Computed values

- amorphous InGaZnO4 (cooled at 3 K/ps), O atom (neighbours Ga at 1.90 Å (which has 4 O), In at 2.20 Å (7 O), In at 2.21 Å (6 O), In at 2.57 Å (6 O); 3.27 Å from the defect) at an O vacancy (charge 0; the missing O was bonded to 2 Ga and 1 Zn; nearest metals Ga at 1.4 Å, Zn at 1.4 Å, Ga at 2.1 Å, Zn at 3.5 Å and Zn at 3.6 Å): r2SCAN meta-GGA (remark: not checked against measurements; a learned potential made the glass; with the core hole its sign may differ) initial-state O 1s binding energy relative to the average for oxygen in the defect-free film -0.36 eV, initial-state chemical shift of the O 1s XPS binding energy from the same atom's defect-free value -0.64 eV